- Rb2KBiBr6 (space group P21/c): r²SCAN+rVV10 occupation n_4p per Rb atom 6.0, rubidium 4p band centre (filled states only, valence band top at zero) -9.11 eV, occupation n_3p per K atom 6.0, potassium 3p band centre (filled states only, valence band top at zero) -11.90 eV, occupation n_6s per Bi atom 2.0, bismuth 6s band centre (filled states only, valence band top at zero) -9.05 eV
- Ca2Ir3ZnGa4 (space group P-4m2): r²SCAN reflectance at 450 nm 54 %, reflectance at 550 nm 59 %, reflectance at 633 nm 65 %, reflectance at 650 nm 67 %
- C9H10N4O4 (space group P-1): r²SCAN+rVV10 occupation n_2p per C atom 2.7, carbon 2p band centre (filled states only, valence band top at zero) -5.02 eV, occupation n_1s per H atom 0.6, hydrogen 1s band centre (filled states only, valence band top at zero) -5.29 eV, occupation n_2p per O atom 4.4, oxygen 2p band centre (filled states only, valence band top at zero) -3.74 eV
- Sr3La (space group P-6m2): r²SCAN La atomic magnetic moment μ(La) 0.30 μ_B
- SrYZn2 (space group P4/mmm): r²SCAN interband imaginary permittivity ε″ at 3 eV 8.4, interband imaginary permittivity ε″ at 5 eV 4.4
- Sr2La3PaN6 (space group C2/m): r²SCAN second-order elastic constant C11 201 GPa, second-order elastic constant C12 68.7 GPa, second-order elastic constant C13 72.5 GPa, second-order elastic constant C22 183 GPa, second-order elastic constant C23 56.9 GPa, second-order elastic constant C33 230 GPa
- YSc(BO3)2 (space group R-3): r²SCAN electron effective mass m* 2.00 mₑ
- MgRuPdSn (space group F-43m): r²SCAN mean net atomic charge of Mg from Bader analysis 1.61 e, mean net atomic charge of Ru from Bader analysis -1.05 e, mean net atomic charge of Pd from Bader analysis -0.96 e, mean net atomic charge of Sn from Bader analysis 0.41 e
- RbCuZnF6 (space group Imma): r²SCAN splitting between the top valence band and the next same-spin band 0.00 eV
- LiGa2NbO6 (space group C2/c): r²SCAN shifted to the HSE06 gap static index of refraction (electronic only) 1.96, high-frequency dielectric constant 3.84, n at 589 nm 2.00, Δn(λ → ∞) 0.137, double refraction for 589 nm light 0.152, Vd 32
- La5SnBi2 (space group Pbam): r²SCAN+rVV10 electronic density of states N(EF) with SO coupling 0.93 per eV per atom
- K3InC12O12F18 (space group P-3): r²SCAN shear modulus G 5.0 GPa, modulus of elasticity 12.9 GPa, lateral contraction ratio ν 0.29, density 2.32 g/cc, bulk modulus −V(∂P/∂V) 10.4 GPa, elastic anisotropy index Aᵁ 3.6
- hydrogen fluoride (HF) (space group Cmcm): r²SCAN+rVV10 bulk-to-shear modulus ratio 1.92, compressional wave velocity 3.96 km/s, S-wave velocity VS 2.20 km/s, average elastic wave velocity vm 2.45 km/s, ΘD 360 K, minimum lattice contribution to the thermal conductivity 1.1 W m-1 K-1; vs observed: HF (solid, Cmc21): Debye temperature = 177 K (calorimetric, from low-temperature heat capacity)
- Cd2ZnTe2Se (space group Cmc21): r²SCAN + SOC valence-band spin splitting 0.00 meV, linear-in-k valence-band spin-splitting parameter 0.06 eV Å, conduction-band spin splitting 0.00 meV
- chalcopyrite CdSiSb2: r²SCAN+rVV10 ab-plane hole mass 0.32 mₑ, mh* along c 0.14 mₑ
- LiCeTiO4 (space group P4/nmm): HSE magnitude of the largest Ce magnetic moment within atomic spheres 0.94 μ_B
- K2NaBO3 (space group C2): r²SCAN electron effective mass m* 0.55 mₑ
- Co5Ir (space group C2/m), 193Ir Mössbauer spectrum: r²SCAN Ir isomer shift δ (vs. Ir metal) 0.85 mm/s
- SrMg4Al (space group Pmma): r²SCAN principal component of the electric field gradient at the strontium site 3.23 ×10²¹ V/m², EFG asymmetry parameter η at the Sr site 0.35, Sr quadrupolar coupling constant CQ (absolute value) 23.8 MHz, highest pure quadrupole resonance frequency of strontium 3.93 MHz, principal component of the electric field gradient at the aluminum site -1.15 ×10²¹ V/m², EFG asymmetry parameter η at the Al site 0.01
- potassium scandium molybdate (KScMo2O8) (space group P-3m1): r²SCAN occupation n_3p per K atom 6.0, potassium 3p band centre (filled states only, valence band top at zero) -10.73 eV, occupation n_3d per Sc atom 1.1, scandium 3d band centre (filled states only, valence band top at zero) -2.57 eV, occupation n_4d per Mo atom 3.4, molybdenum 4d band centre (filled states only, valence band top at zero) -3.39 eV
- Sr2Pt4InSb3 (space group P-4m2): r²SCAN principal component of the electric field gradient at the strontium site -1.18 ×10²¹ V/m², EFG asymmetry parameter η at the Sr site 0.63, Sr quadrupolar coupling constant CQ (absolute value) 8.67 MHz, highest pure quadrupole resonance frequency of strontium 1.40 MHz, principal component of the electric field gradient at the indium site -6.82 ×10²¹ V/m², EFG asymmetry parameter η at the In site 0.00
- Mg2Pd5P (space group Pbam): r²SCAN volume 14.7 Å3/atom
- MnAl2SeS3 (space group P1): r²SCAN mean Bader basin volume V_Bader of Mn 14.4 Å³, mean Bader basin volume V_Bader of Al 5.5 Å³, mean Bader basin volume V_Bader of Se 35.9 Å³, mean Bader basin volume V_Bader of S 32.4 Å³
- Ca5Al5Sn (space group P-6m2): r²SCAN interband imaginary permittivity ε″ at 3 eV 12, interband imaginary permittivity ε″ at 5 eV 5.3